Within r²SCAN, Mo at the Σ7 (321)[-111] symmetric tilt grain boundary in fcc Ir (substituting for Ir, 1.21 solute atoms per nm²) (remark: the solute's site lies off the boundary plane) is found to have a shortest Mo–Ir interatomic distance of 2.60 angstrom, a molybdenum solute charge by Bader partitioning of 1.23 e and a normal expansion relative to the clean grain boundary of 0.00 angstrom.